DFT results

Formula, Space group, Case, Theory, Remark, Result
surface reaction Sc(CH3)I2* + H* ⟶ ScI2* + CH4* on the Al/Sc-terminated Al3Sc(111) slab, -, -, optB88-vdW//rev-vdW-DF2, this method puts whole depositions too far uphill, ΔrE for separately adsorbed species 0.18 eV
gaseous Si(SiH3)F2, -, name: difluoro(silyl)silicon, ωB97X-D3(BJ), -, ZPE correction 0.835 eV; lowest harmonic vibrational wavenumber 100 cm-1; largest harmonic wavenumber 2268 cm-1
Ni substituting for one Mo atom at a depth of 5.0 Å in Si-terminated tetragonal MoSi2(112), -, -, BEEF-vdW on rescaled rev-vdW-DF2 geometries, the same calculation in rev-vdW-DF2 missed its lab check on pure metals, energy change on replacing one Mo with Ni (solid Mo and ferromagnetic solid Ni reservoirs) 1.87 eV
gas-phase dissociation GaMe3(PMe3)⁺ → GaMe3⁺ + PMe3, -, -, ωB97M-V//ωB97X-D3(BJ), not checked against measurements, dissociation energy D_0 1.79 eV
the aqueous cleavage of the Si-O bond of Si(OH)3-OCH3 (a cluster model of deposited SiO2) by OH⁻, -, "3 further explicit waters, etchant at 1 mol/L, associative path", r²SCAN-D4/SMD//B3LYP-D4, this method missed its lab check, Gibbs free energy barrier at 25 °C (largest rise from the reactants or any preceding minimum) 48.1 kJ/mol; log10 of the per-bond transition state theory rate in s⁻¹ at 25 °C in 1 M etchant 4.4
Ru-site Ta at the [1-10] symmetric tilt Σ3 (112) grain boundary in CsCl-type RuAl, -, "on the most open Ru site of the GB, 1 solute/0.87 nm²", DFT-r2SCAN, not checked against measurements; the host has moments that may be an artifact, segregation energy relative to a substitutional site in bulk RuAl (negative = favorable segregation) 0.21 eV
a shorted capacitor of tetragonal (P4mm) BaTiO3 (001) between SrO-ended SrRuO3(001) electrodes, -, "17 cation planes thick, ending in TiO2, cubic perovskite SrRuO3 strained to fit the film, abrupt single-domain model, with Zr in place of all the outermost cations at its top interface, polarized toward the top interface", r²SCAN+rVV10, the same calculation in HSE06 missed its lab check, n-type Schottky barrier with polarisation pointing away from the interface 1.21 eV; electron Schottky barrier height with polarization pointing toward the interface 0.68 eV; hole SBH at the interface on the tail side of the polarization vector 1.00 eV; p-type SBH (polarization into the interface) 1.53 eV
beta-Si3N4, P63/m, "Ti atom occupying a Si lattice site, net spin moment: 1 μB for charge -1, 2 μB for charge -2", HSE06 + one-dimensional multiphonon theory, "other routes probably dominate; depends on where the coupling is taken; such values missed their lab check badly, and real capture can be far faster", "electron-capture cross section of the -1 charge state at 300 K, direct multiphonon process 1e-20 cm²; electron-capture cross section of the -1 charge state at 150 K, direct multiphonon process 1.5e-21 cm²; electron-capture cross section of the -1 charge state at 450 K, direct multiphonon process 2.5e-20 cm²; Cn (300 K, direct multiphonon capture, defect charge q = -1 before capture) 1.4e-13 cm³/s; local Arrhenius activation energy of the electron-capture cross-section σn at about 300 K, trap charge -1 before capture 0.06 eV"
α-quartz GeO2, -, As atom occupying an O lattice site, DFT-r2SCAN, -, "nearest-neighbor As-O distance (charge state +5) 1.90 Å; off-center distance of the As dopant, charge state +5 1.79 Å; nearest-neighbor As-O distance (charge state +3) 1.72 Å; off-center distance of the As dopant, charge state +3 1.88 Å; nearest-neighbor As-O distance (charge state +1) 1.82 Å; off-center distance of the As dopant, charge state +1 1.10 Å"
elementary step MoO(C2H5)Cl2* + * → MoOCl2* + C2H5* on Mo(110), -, -, rev-vdW-DF2, this method puts whole depositions too far uphill, ΔrE for separately adsorbed species -0.28 eV
the gas-phase protolysis Co(acac)2 + N2H4 → Co(NH2NH)(acac) + Hacac, -, "Hacac: acetylacetone (enol), acac: acetylacetonate", PW6B95-D3(BJ)//ωB97X-D3(BJ), the same calculation in ωB97M-V missed its lab check on transition metals' reaction enthalpies; a ground state's spin is unsure, enthalpy of reaction at 298 K 138.5 kJ/mol
reaction Ru(chd)* → Ru(cyclo[CH2CHCHCHCHCH])* + H* on Ru/Si-terminated CsCl-type RuSi(110), -, "chd: 1,3-cyclohexadiene", r²SCAN+rVV10//rev-vdW-DF2, "the same calculation in rev-vdW-DF2 missed its lab check; the barrier may be too low, as DFT didn't follow the whole path", transition-state energy relative to the adsorbed reactant 0.42 eV
an adlayer of CN on Si-terminated TaSi2(10-12), -, 1.53 nm² cell, rev-vdW-DF2, -, work function of the adsorbate-covered surface at 0.7 per nm² 4.93 eV; mean atoms-in-molecules (Bader) net charge per adsorbate at 0.7 per square nanometre -1.49 e; work function of the adsorbate-covered surface at 2.6 per nm² 4.98 eV; mean atoms-in-molecules (Bader) net charge per adsorbate at 2.6 per square nanometre -2.02 e; work function of the adsorbate-covered surface at 3.9 per nm² 5.05 eV; mean atoms-in-molecules (Bader) net charge per adsorbate at 3.9 per square nanometre -2.10 e
gaseous YI2, -, -, ωB97M-V//PBE0-D3(BJ), -, ground-state spin multiplicity 2
Ru, P63/mmc, "step along [-12-10] on the (10-10) surface, single-height step modelled by the stepped (20-21) surface without reconstruction, terraces 8.5 Å across ending in two closely spaced planes, edge termination most favoured by PBEsol, whose most undercoordinated atom is 8-coordinate Ru", DFT-PBEsol, such dipoles came out smaller than the few measured ones, step dipole per period along the edge (positive values lower the work function) -0.043 D
a free-standing (011) film of 8 cation layers cut from monoclinic (P21/c) ZrO2, -, with 2 H2O taken up on each face per 38 Å² cell, LDA on r²SCAN+rVV10 geometries, not checked against measurements; sensitive to the arrangement of H, size of the vacuum-level shift from one face to the other 0.01 eV
the gas-phase dissociation As2H4⁻ → AsH2⁻ + AsH2, -, parent molecule: diarsane, ωB97M-V//ωB97X-D3(BJ), not checked against measurements, dissociation energy D_0 0.83 eV
gas-phase dissociative electron attachment e⁻ + SnH2(OMe2) → SnH2⁻ + Me2O, -, -, PBE0-D3(BJ)//ωB97X-D3(BJ), not checked against measurements, thermochemical reaction threshold ΔE(0 K) -0.61 eV
H-terminated Si(001)-(2×1) with one subsurface C atom directly below the reaction site, -, "reaction SiH2(g) + H* → SiH3* (insertion in a surface bond) at a surface Si atom, 2.36 nm² slab cell", r²SCAN+rVV10, not checked against measurements; a structure isn't fully relaxed, reaction energy from separated reactants to product -2.93 eV
antipolar orthorhombic (Pbca) HfO2 with Mg on 3.12% of the cation sites and compensating vacancies on 1.56% of the O sites, -, "clamped to the polar phase's (111) plane at -2% biaxial strain, in its own lowest orientation, one quasi-random Hf31MgO63 cell", r²SCAN+rVV10, not checked against measurements, minimum pseudocubic lattice parameter 4.962 Å; intermediate pseudocubic lattice parameter 5.024 Å; length of the longest pseudocubic cell edge 5.180 Å
"O_i defect in amorphous In-Zn oxide, cation ratio In:Zn = 1:3", -, "site optimized at q = 0 to a peroxide unit, with Zn neighbors 1.98, 2.04 and 2.42 Å from one O and 1.98 and 2.04 Å from the other", DD-PBE0, "a learned potential made the glass; not checked against measurements, and a related check on crystals missed; one site in one model", (0/2-) charge transition level below the CBM 0.66 eV; (0/2-) charge transition level above the VBM 2.12 eV
phosphosilicate glass with one P to eight Si (modelled as Si32P4O74), -, "reaction P=O + NH3 → P(NH2)-OH of one molecule with one P=O bond, at one 1.45 Å bond picked for a low transition state, with the attacked P bonded to 4 O, and the double bond's O to 1 P, in the product", r²SCAN+rVV10, the glass is a bond-switching model, net Bader charge of the phosphorus atom under attack 3.71 e; QTAIM charge of the double-bond oxygen atom -1.38 e; Bader charge of the molecule-derived N -1.51 e; net Bader charge on the transferring H 0.64 e
aqueous [Co(C2H6O7P2)(H2O)4]⁺/[Co(C2H6O7P2)(H2O)4] redox couple, -, "ligand, in any protonation state: 1-hydroxyethane-1,1-diphosphonate", PBE0-D3(BJ)/SMD//B3LYP-D4 with 12 explicit outer waters, the method's mean absolute error on like measurements is 0.19 V, standard redox potential (vs. SHE) 2.06 V
gas-phase dissociative electron attachment e⁻ + InMe3(OH2) → InMe2(OH2)⁻ (as loosely held pieces) + CH3, -, -, ωB97M-V//ωB97X-D3(BJ), not checked against measurements, thermochemical reaction threshold ΔE(0 K) 1.49 eV